Within optB86b-vdW, InB7N8 in Cmm2 (at 8 GPa) (remark: doubtful) is found to have a harmonic average of the effective mass of holes over crystal directions of 0.712 m_e.
PbSi₄C₅ in I4̄ was studied in PBEsol, where its harmonic average of the effective mass of holes over crystal directions equals 0.489 m_e, its arithmetic mean of the Voigt and Reuss shear moduli equals 152.1 GPa, its Hill Young's modulus EH equals 361.7 GPa, its single-crystal elastic constant C11 equals 365.9 GPa and its single-crystal elastic constant C12 equals 91.31 GPa.
CaMgOS in Pmmm was studied in PBE (remark: doubtful), where its harmonic average of the effective mass of holes over crystal directions equals 0.904 m_e.
Within LDA, Pb2TiSnO6 in Pmm2 is found to have a harmonic average of the effective mass of holes over crystal directions of 0.546 m_e.
Within rev-vdW-DF2, GeBi₃SbTe₇ in P3m1 is found to have a harmonic average of the effective mass of holes over crystal directions of 0.062 m_e.
Within LDA, Mg₂SnGeO₄ in Cm is found to have a harmonic average of the effective mass of holes over crystal directions of 1.143 m_e.
Within PBEsol, Ge₂SeTe in P3m1 (-0.75% [112̄0] uniaxial strain) (remark: doubtful: the result may have an error that comes from the set-up or the analysis) is found to have a harmonic average of the effective mass of holes over crystal directions of 0.105 m_e.
Within PBEsol, NaAlTe₂ in I4/mcm (pressure: 1 GPa) (remark: doubtful) is found to have a harmonic average of the effective mass of holes over crystal directions of 0.455 m_e.
CsNaI₂ in P3̄m1 was studied in PBE, where its harmonic average of the effective mass of holes over crystal directions equals 1.045 m_e, its arithmetic mean of the Voigt and Reuss shear moduli equals 4.96 GPa, its Hill Young's modulus EH equals 12.93 GPa, its single-crystal elastic constant C11 equals 15.98 GPa and its single-crystal elastic constant C12 equals 7.51 GPa.
Within PBE+D3(BJ), In2Ga2SSe3 in P3m1 is found to have a harmonic average of the effective mass of holes over crystal directions of 0.305 m_e, an arithmetic mean of the Voigt and Reuss shear moduli of 16.79 GPa, a Hill Young's modulus EH of 42.35 GPa, a single-crystal elastic constant C11 of 77.62 GPa and a single-crystal elastic constant C12 of 22.87 GPa.
Ge₃Si₅ in Cm (+1.5% [100] uniaxial strain) was studied in GFN1-xTB (tight binding) (remark: doubtful: the gap is so narrow that the bands may be inverted), where its harmonic average of the effective mass of holes over crystal directions equals 0.192 m_e.
lonsdaleite (C) in P63/mmc (+1.6% biaxial strain in the (0001) plane, other dimensions held) was studied in PBE, where its harmonic average of the effective mass of holes over crystal directions equals 0.458 m_e, its strain energy per atom equals 11.00 meV per atom and its avg. in-plane stress (+ = tension) equals 19.02 GPa. Experimentally, C (diamond, Fd-3m) has a hole mass of 1.1 m_e (single crystal, 1e+16 carriers per cm³, 300 K, type IIb, p-type, optical).
MgZn3O4 in Pmm2 (+1.6% uniaxial strain along [100]) was studied in PBE+U, where its harmonic average of the effective mass of holes over crystal directions equals 0.749 m_e, its strain energy per atom equals 1.116 meV per atom and its σ (uniaxial, tension positive) equals 2.065 GPa.
GeSi7C8 in P3m1 (-0.75% uniaxial strain along [0001]) was studied in PBE, where its harmonic average of the effective mass of holes over crystal directions equals 0.643 m_e, its strain energy per atom equals 0.993 meV per atom and its σ (uniaxial, tension positive) equals -3.874 GPa.
Ba2ZrSnO6 in P4/mmm was studied in r2SCAN (remark: doubtful), where its harmonic average of the effective mass of holes over crystal directions equals 1.415 m_e.
Within revTPSS, KScTi₂O₆ in P4/mmm is found to have a harmonic average of the effective mass of holes over crystal directions of 1.399 m_e.
GaAl3S6 in R3 was studied in PBE, where its harmonic average of the effective mass of holes over crystal directions equals 0.662 m_e, its arithmetic mean of the Voigt and Reuss shear moduli equals 45.96 GPa, its Hill Young's modulus EH equals 118.4 GPa, its single-crystal elastic constant C11 equals 165.4 GPa and its single-crystal elastic constant C12 equals 68.70 GPa.
CrO3 in Ama2 was studied in LDA (remark: doubtful), where its harmonic average of the effective mass of holes over crystal directions equals 2.136 m_e.
CuPt-type InGaP₂ (under biaxial strain of +3% in the (0001) plane) was studied in PBEsol, where its harmonic average of the effective mass of holes over crystal directions equals 0.360 m_e, its strain energy per atom equals 18.43 meV per atom and its avg. in-plane stress (+ = tension) equals 4.188 GPa.
KAuS in Cmcm (-0.8% [001] uniaxial strain) was studied in AM05, where its harmonic average of the effective mass of holes over crystal directions equals 0.871 m_e.
51R-SiC (+2% equibiaxial strain in (0001), other strain components zero) was studied in PBEsol, where its harmonic average of the effective mass of holes over crystal directions equals 0.523 m_e, its strain energy per atom equals 14.63 meV per atom and its avg. in-plane stress (+ = tension) equals 11.15 GPa. As measured, unstrained SiC (α, hexagonal, P63mc) has a hole mass of 1 m_e.
Within optB86b-vdW, tetragonal BaTiO₃ in P4mm (+1% uniaxial deformation along [100], cell otherwise fixed) (remark: doubtful) is found to have a harmonic average of the effective mass of holes over crystal directions of 1.238 m_e.
Within PBEsol, LuKTe₂ in I4/mcm (in the unit cell of LuTlTe₂) is found to have a harmonic average of the effective mass of holes over crystal directions of 0.836 m_e.
AuBiTe₂O₈ in P2 was studied in LDA, where its harmonic average of the effective mass of holes over crystal directions equals 2.677 m_e.